First-principles data

* ilmenite-type zinc metastannate (R-3), C dopant on a Zn site (C_Zn), 1/8 substitution: PBEsol ΔE_sub 4.54 eV
* hexagonal GeSb4Te7 (P-3m1), Re substituting for Sb (site 1 of 2), 1 in 12: LDA (remark: doubtful: it includes the strain energy of another functional's geometry) ΔE_sub 1.92 eV
* delta-chromium, substitutional Pb (Pb_Cr) (14-fold site), 1/32 substitution: r2SCAN+SOC (remark: doubtful: it includes the strain energy of another functional's geometry) ΔE_sub 3.46 eV
* TiV2Ir (F-43m), Hf dopant on a vanadium site (Hf_V) (next to 4 Ti and 4 V), 1/16 substitution: r2SCAN+rVV10 ΔE_sub 0.95 eV
* Ag2CdSiS4 (Pmn21), Ga substituting for Cd, 1 in 4: PBEsol ΔE_sub 0.99 eV
* Ag2CuSbSe4 (I-42m), Mg substituting for Ag, 1 in 8: PET-MAD-S 1.6 (machine-learned potential) ΔE_sub -2.24 eV
* NaLaS2O8 (P-1), Eu dopant on a La site (Eu_La), 1/4 substitution: HSE06 ΔE_sub 2.14 eV
* InGa5N3As3 (P3m1), Si dopant on a N site (Si_N) (site 1 of 3), 1/12 substitution: MS1 (remark: doubtful: it includes the strain energy of another functional's geometry) ΔE_sub 1.29 eV
* BaPd3Ga4 (P4/mmm), Al dopant on a Ga site (Al_Ga), 1/16 substitution: r2SCAN+SOC (remark: doubtful: it includes the strain energy of another functional's geometry) ΔE_sub -0.19 eV
* Cd2Zn2SeTe3 (C2), I dopant on a Te site (I_Te) (site 1 of 2), 1/12 substitution: vdW-DF-cx (remark: doubtful: it includes the strain energy of another functional's geometry) ΔE_sub 0.55 eV
* Cu11Ga3 (Pm), In dopant on a Ga site (In_Ga) (site 1 of 2), 1/6 substitution: r2SCAN ΔE_sub 0.59 eV
* CoNiCuAl2 (P3m1), Li dopant on a Cu site (Li_Cu), 1/6 substitution: BLYP (remark: doubtful: it includes the strain energy of another functional's geometry) ΔE_sub -0.01 eV